Task: estimate the DFT (r2SCAN) result for trigonal B₂NP in P3m1.
Answer: crystallographic density Dx 3.147 g cm⁻³, avg. NN distance rNN 1.697 Å, unit-cell edge length a 2.890 Å, c-axis lattice parameter 4.857 Å and mean distance between the B site and its first-shell neighbors 1.706 Å

Q: What does DFT-PBEsol give for hexagonal ordered Cd₀.₅Zn₀.₅S in P-6m2 (with the lattice vectors of HgZnS₂)?
A: The avg. NN distance rNN is 2.407 Å and the mean Cd-site bond distance (CN = 3) is 2.407 Å.

Task: estimate the PET-OMat-S (machine-learned potential) result for rhombohedral LiAlSe₂ in R3m.
Answer: lowest zone-centre optic mode frequency (negative when imaginary) 59.28 cm⁻¹

Task: estimate the DFT-PBE result for orthorhombic W₂Co₂CuAl₃ in Pmmm (biaxially strained by -0.75% in the (100) plane).
Answer: V/N 13.4 Å³ per atom

Task: estimate the DFT-PBEsol result for hexagonal KBi₄O₆I in P6/mmm.
Answer: calculated smallest direct gap 2.015 eV

Task: estimate the DFT (LDA) result for orthorhombic TiTaO₄ in Cmmm (biaxially strained by -0.5% in the (100) plane).
Answer: net magnetic moment μ 0.00 μ_B/atom

Task: estimate the PW91 result for InBPSb in R3m.
Answer: calculated smallest direct gap 0.652 eV

Q: What does MACE-MPA-0 (machine-learned potential) give for rhombohedral ordered Al₀.₅In₀.₅GaO₃ in R3 (remark: without LO-TO splitting)?
A: The highest optical phonon frequency at Γ is 650 cm⁻¹.